formula	space group	system	theory	remark	result
the reaction CH3CH2OH* → CH2CH2OH* + H* on Ru(0001) precovered with 1.9 chd per nm²	-	1.59 nm² cell, chd: 1,3-cyclohexadiene	optB88-vdW//rev-vdW-DF2	the same calculation in rev-vdW-DF2 missed its lab check on clean surfaces' barriers; the clean surface's cell may differ in width	change in transition-state energy from the clean surface, with both energies relative to the gas 0.23 eV
NiCl₂(101̄4)	-	reaction Ni(acnac)* + Cl* + Hacnac(g) → Ni(acnac)2* + HCl(g) (acnac = 4-iminopent-2-en-2-olate) at a top Ni atom (originally bonded to 5 Cl), 1.44 nm² cell	HSE06-D3(BJ)//r²SCAN+rVV10	not checked against measurements	reaction energy for uptake of the ligand 0.25 eV
HfSiO4	I41/amd	F on O's site next to P on Si's site, charge 0	r²SCAN	-	Bader partial charge q on one silicon atom lying 3.6 Å from the defect center 3.15 e; Bader partial charge q on one oxygen atom lying 3.7 Å from the defect center -1.44 e; mean QTAIM charge q(O) of 3 atoms 3.8 Å from the centre of the defect -1.47 e; mean QTAIM charge q(O) of 2 atoms 5.3 Å from the centre of the defect -1.46 e; Bader partial charge q on one hafnium atom lying 5.8 Å from the defect center 2.73 e
O interstitial near the amorphous HfO₂/amorphous InGa₃Zn₂O₈ interface	-	3.4 Å into the amorphous HfO2 from interface 2, bonded to 2 Hf + 1 O at charge +2, bonded to 3 Hf at charge -2	HSE06	one site in one model; a metastable level; the defect moves or rebonds away from this site; its depth differs with its charge; this method missed its lab check; includes rebonding	ΔQ = (Σ m_i ΔR_i²)^½ between charge states 0 and -1 22.4 amu^½ Å
rutile stannic oxide	P4₂/mnm	Sn vacancy defect, net spin 1 μB at charge -1 and 2 μB at charge -2, in a metastable form at charge -1	HSE06	may be a broken-symmetry spin state; one charge is never the lowest (negative U); the carrier changes its orbital on the way; such barriers missed their lab check, and real ones can be far lower	electron capture barrier E_b (classical, CCD, initial charge state q = -1) 0.00 eV; E_b (Marcus), electron capture, q = -1 0.00 eV; Marcus hole-capture barrier, q = -2 0.08 eV
a (110) superlattice of rock-salt MgO and ZnO	-	2 and 2 cation planes in turn, stress-free, space group Pmmn	PBEsol	not checked against measurements	lowest optical phonon frequency at q = 0 (16-atom cell, no non-analytic correction) 127 cm⁻¹; max. optical phonon freq. at Γ (16-atom cell, no NAC) 534 cm⁻¹
insertion SiF₄(g) + SiHCl(g) → SiHClFSiF₃(g)	-	-	ωB97X-D3(BJ)	-	ΔS of reaction at 1 bar and 298 K -137.8 J/(mol K); ZPE contribution to the enthalpy of reaction 9.6 kJ/mol
HBr adsorbed on bare WC(0001), ending in W	-	coverage 1.14 per nm², intact	r²SCAN+rVV10	this method missed its lab check; at best metastable, as a reacted form is lower in r2SCAN+rVV10	adsorption energy, negative when adsorption is favourable -0.50 eV
SiO₂/Si₀.₇₅Ge₀.₂₅(110) interface with the Si₀.₇₅Ge₀.₂₅ strained to Si	-	Si dangling bond (backed by three Si, a centre of the Pb family) near the interface, 0.7 Å into the Si0.75Ge0.25 from interface 2, total charge 0, reaction: Si-H + H2O → Si-OH + H2	RPBE	one path at one site in one model; the bonds that change differ from those named; not checked against measurements	relative energy of the transition structure (zero: neutral passivated defect alone + gaseous H₂O) 2.37 eV
amorphous SiO2 with 4.1 F per nm²	-	etch step (*O)2SiF2 + HF(g) + H2O(g) → (*O)SiF3 + *OH + H2O(g) (HF breaking the Si-O back bond, with H2O as the proton's relay; once the site has reacted with 1 HF), at the Si that starts bonded to F at 1.56, F at 1.57, O at 1.60 and O at 1.60 Å, whose 1.60 Å bond breaks, 1.45 nm² cell	r²SCAN+rVV10	not checked against measurements; one patch of a glass that a learned potential made; one site of one small amorphous model; the surface is metastable, as it has a lower form	simultaneous adsorption energy of both reactant molecules (below zero when bound) -1.09 eV; ΔE_rxn with reactants and products at infinite separation -0.73 eV; relative energy of the adsorbed product state (separated reactants = 0) -1.31 eV; energy required to desorb the volatile reaction product 0.57 eV
non-crystalline SrTiO₃	-	reaction Sr-O + H2 → Sr-H + H-O of one molecule with one Sr-O bond, at one 2.54 Å bond picked for a low transition state, with the attacked Sr bonded to 7 O, and the leaving O to 1 Ti and 3 Sr at angles of 100°, 104° and 146° to the bond, in the product	r²SCAN+rVV10	a learned potential made the glass; other bonds change too; reducing the cations instead may be far more favourable; the attacked bond doesn't fully break	Sr–O distance (attacked atom to leaving atom) 2.71 angstrom; Sr–H distance (attacked atom to the molecule's attacking atom) 2.61 angstrom; r(attacking H···transferred H) 1.28 angstrom; distance of the transferred hydrogen atom from the leaving oxygen atom 1.05 angstrom
amorphous In-Ga oxide (In:Ga = 1:5)	-	Ga atom (bonded to 4 O and 1 H; to 5 O without the defect; 1.90 Å from the defect) at an O vacancy holding two H (charge 0; as two H on metals; the missing O was bonded to 3 Ga; nearest metals Ga at 2.0 Å, Ga at 2.1 Å, Ga at 2.5 Å, Ga at 3.4 Å and In at 3.5 Å)	HSE06 on r²SCAN geometries	such values missed their lab check; a learned potential made the glass	C_Q (e²qQ/h) of ⁷¹Ga -27.1 MHz